Relaxed structures from a DFT study of the etch step *NbF + *F → NbF2(g) (the Nb is an adatom, and takes F from the terrace) on Nb(110) with 3.3 F per nm² on its terrace

They can include metastable forms and reference structures, such as a clean host or a free molecule. Learned potentials proposed many of the starting structures, and made any amorphous part.

A slab (F3Nb64), relaxed in r2SCAN+rVV10 with the first 32 atoms held:
67
Lattice="11.4108 0 0 -3.8036 10.7582 0 0 0 22.5" pbc="T T F"
Nb 0.951 1.345 6
Nb 3.804 1.345 6
Nb 6.656 1.345 6
Nb 9.509 1.345 6
Nb 0 4.034 6
Nb 2.853 4.034 6
Nb 5.705 4.034 6
Nb 8.558 4.034 6
Nb -0.951 6.724 6
Nb 1.902 6.724 6
Nb 4.755 6.724 6
Nb 7.607 6.724 6
Nb -1.902 9.413 6
Nb 0.951 9.413 6
Nb 3.804 9.413 6
Nb 6.656 9.413 6
Nb 0 0 8.329
Nb 2.853 0 8.329
Nb 5.705 0 8.329
Nb 8.558 0 8.329
Nb -0.951 2.69 8.329
Nb 1.902 2.69 8.329
Nb 4.755 2.69 8.329
Nb 7.607 2.69 8.329
Nb -1.902 5.379 8.329
Nb 0.951 5.379 8.329
Nb 3.804 5.379 8.329
Nb 6.656 5.379 8.329
Nb -2.853 8.069 8.329
Nb 0 8.069 8.329
Nb 2.853 8.069 8.329
Nb 5.705 8.069 8.329
Nb 0.004 4.033 10.639
Nb 5.717 4.033 10.635
Nb 0.944 9.416 10.647
Nb 3.794 9.414 10.624
Nb 0.953 1.339 10.662
Nb 3.815 1.334 10.655
Nb 6.67 1.334 10.652
Nb 9.513 1.343 10.685
Nb 2.858 4.028 10.652
Nb 8.572 4.03 10.651
Nb -0.952 6.73 10.708
Nb 1.896 6.728 10.696
Nb 4.74 6.736 10.665
Nb 7.601 6.736 10.683
Nb -1.916 9.42 10.672
Nb 6.648 9.419 10.662
Nb 1.939 2.662 12.873
Nb 4.792 2.69 12.879
Nb 7.575 2.745 12.852
Nb 1.013 5.288 12.924
Nb 3.881 5.313 12.874
Nb 6.648 5.374 12.856
Nb 5.665 8.108 12.877
Nb 8.504 8.138 12.937
Nb 1.896 10.722 12.868
Nb -0.971 10.754 12.894
Nb 7.606 10.752 12.932
Nb -0.917 2.73 12.959
Nb -1.876 5.373 12.955
Nb -0.034 8.114 12.981
Nb 2.832 8.1 12.956
Nb 4.726 10.74 12.959
F 9.918 1.06 14.309
F 1.398 6.984 14.299
F -1.473 7.068 14.312
